Calculated properties

compound, system, functional, remark, "E_removal (easiest site found, any ligands from the surface) [eV]"
initially clean Si(100)-p(2×2) with buckled dimers after adsorption of 6.8 H atoms per nm², "removal of one surface atom as SiH4(g), A = 1.18 nm² per surface cell", RPBE//r²SCAN+rVV10, not checked against measurements; an upper bound, 4.86